First-principles data

rev-vdW-DF2//r2SCAN+rVV10 run on Si(110), each top Si atom capped by one H, after adsorption of 4.8 HCl nm⁻², lateral cell area of 1.25 nm² (remark: a rebuilt layer, which a real surface needn't reach; r2SCAN+rVV10 missed its lab check on level shifts) finished: shift of the vacuum level from the unmodified surface, relative to the potential deep in the slab = 0.79 eV
HSE06//r2SCAN+rVV10 run on (0001)-oriented AlN with NH₂ (θ = 0.75) and NH₃ (θ = 0.25) on separate top Al atoms, after F-for-NH₂ substitution at an areal density of 9.0 × 10¹⁴ cm⁻², lateral cell area of 1.00 nm² (remark: the polar slab has an unscreened field) finished: shift of the vacuum level from the unmodified surface, relative to the potential deep in the slab = 1.89 eV
r2SCAN+rVV10 run on initially pristine α-Al₂O₃(0001) after substitution of 2 Br for each of 2.9 O atoms per nm², lateral cell area of 1.37 nm² (remark: a rebuilt layer, which a real surface needn't reach) finished: shift of the vacuum level from the unmodified surface, relative to the potential deep in the slab = 3.09 eV
rev-vdW-DF2//r2SCAN+rVV10 run on initially bare amorphous HfO2, after adsorbing 10.0 HBr per nm², 1.20 nm² cell (remark: a rebuilt layer, which a real surface needn't reach; one patch of a glass that a learned potential made) finished: shift of the vacuum level from the unmodified surface, relative to the potential deep in the slab = 0.77 eV
rev-vdW-DF2//r2SCAN+rVV10 run on HCl-modified hydroxylated α-quartz SiO₂(0001), starting from 9.7 geminal silanols per nm² and adsorbing 1.4 HCl per nm², lateral cell area of 1.44 nm² finished: shift of the vacuum level from the unmodified surface, relative to the potential deep in the slab = 0.24 eV
r2SCAN+rVV10 run on hydroxylated bixbyite In₂O₃(111) surface bearing 3.4 bridging OH/nm², after 3.4 OH/nm² were substituted by F, lateral cell area of 1.78 nm² finished: shift of the vacuum level from the unmodified surface, relative to the potential deep in the slab = 1.52 eV
HSE06//r2SCAN+rVV10 run on β-Si₃N₄(0001) with 6.0 NH₂ per nm² and 6.0 NH per nm², after exchanging 0.7 NH₂ per nm² for Br, lateral cell area of 1.50 nm² finished: shift of the vacuum level from the unmodified surface, relative to the potential deep in the slab = 0.34 eV
RPBE//r2SCAN+rVV10 run on F-substituted, OH-terminated amorphous InGaZnO₄ (rearranged, 3.4 OH nm⁻² replaced), lateral cell area of 1.16 nm² (remark: one patch of a glass that a learned potential made) finished: shift of the vacuum level from the unmodified surface, relative to the potential deep in the slab = 0.91 eV
rev-vdW-DF2//r2SCAN+rVV10 run on (010)-oriented β-Ga₂O₃ with a hydroxylated surface (5.8 terminal and 5.8 bridging OH/nm² before exchange) on which fluorine has displaced 5.8 OH/nm², lateral cell area of 1.37 nm² finished: shift of the vacuum level from the unmodified surface, relative to the potential deep in the slab = 1.42 eV